First-principles data

r²SCAN-L run on Ru7Co3 in P-6m2 finished: N(E) within ~0.4 eV of EF = 0.976 states/eV per atom, spin polarisation in the vicinity of the Fermi level = -8.31 %, largest local magnetic moment (spin contribution) = 1.349 μB
DFT (r2SCAN) run on tetragonal KNaLaNbO5 in P4/nmm, point defect Hf_Nb, 1 out of 4 finished: total spin moment ms of the cell = 1 μB, largest local magnetic moment (spin contribution) = 0.098 μB
DFT-PBEsol run on rhombohedral In3Al2N5 in R-3m, neutral point defect Va_In (site 1 of 2), pure-element reservoirs, 40-atom supercell (remark: doubtful) finished: energy of formation = 3.98 eV
DFT (r2SCAN) run on orthorhombic TaW5Mo2 in Pbam, neutral point defect W_Mo, pure-element reservoirs, 32-atom supercell finished: energy of formation = 0.06 eV
r²SCAN+rVV10+SOC run on Mn5Si3-type Y5Si3, point defect Cd_Si, 16.7% Cd substitution finished: N(E) within ~0.4 eV of EF = 0.695 states/eV per atom
HSE03 run on BaPdSbO6 in P312, neutral Pd interstitial, 27-atom cell finished: N(E) within ~0.4 eV of EF = 0.100 states/eV per atom
hybrid DFT (HSE06) run on monoclinic CoNi4Si10 in C2/m, neutral point defect Co_Si (site 1 of 5), pure-element reservoirs, 45-atom supercell (remark: doubtful: it includes the strain energy of another functional's geometry) finished: energy of formation = 0.65 eV
DFT (r2SCAN) run on tetragonal NiAu2Zn in P4/mmm, neutral point defect Va_Au, pure-element reservoirs, 32-atom supercell finished: energy of formation = 1.06 eV
DFT-PBEsol run on titanium dioxide-II in Pbcn, point defect Mn_Ti, 1 out of 8 finished: total spin moment ms of the cell = 3 μB, largest local magnetic moment (spin contribution) = 2.454 μB
hybrid DFT (HSE06) run on tetragonal cadmium selenide (CdSe) in P42/mnm, (001) surface plane, slab thickness = 4.3 Å finished: calculated min. direct gap = 3.260 eV [measured: bulk CdSe (hexagonal, P63mc): band gap 1.7 eV]
DFT (LDA) run on monoclinic Mg2CdSe3 (010) surface in Cc, slab thickness = 19.0 Å (remark: doubtful: it includes the strain energy of another functional's geometry) finished: surface energy γ = 0.55 J m⁻²
hybrid DFT (HSE06) run on MgSc3In2, slab cut parallel to the (10-10) plane, thickness ≈ 9 Å, indexed as {211} in the underlying cubic cell, Ga substituted for the outermost In finished: calculated band gap = 0.00 eV
MS0 run on kesterite-type CZTSe, point defect I_Se, 1 out of 20 (remark: doubtful) finished: total spin moment ms of the cell = 0.250 μB, largest local magnetic moment (spin contribution) = 0.044 μB
DFT (r2SCAN) run on tetragonal Y2NbIr4Si3 in P-4m2, point defect Al_Si (5-fold site), 1 out of 12 finished: N(E) within ~0.4 eV of EF = 0.546 states/eV per atom
HSE03 run on rhombohedral Co2CuSn4 (0001) surface in R-3m, slab thickness = 8.7 Å finished: work function = 4.16 eV
DD-r²SCANH run on Al6PAs5 in C2, neutral As vacancy (site 3 of 3), 48-atom cell (remark: doubtful) finished: calculated widest DOS gap near the Fermi level EF = 0.931 eV